First-principles data

post-reaction complex of the ligand exchange AlF3 + SiH2I2 → AlF2I + SiH2FI in the gas phase, spin multiplicity 1 by ωB97X-D3(BJ) → entropy at 298 K and 1 bar relative to the separated reactants -144.4 J/(mol K), total Hirshfeld charge on the first reactant's atoms -0.16 e
product complex of the gas-phase protolysis CoCp2 + HCOOH → Co(HCOO)Cp + CpH, S = 1/2 by ωB97X-D3(BJ) → entropy at 298 K and 1 bar relative to the separated reactants -161.8 J/(mol K), total Hirshfeld charge on the first reactant's atoms 0.33 e, net spin population on the first reactant's atoms 0.98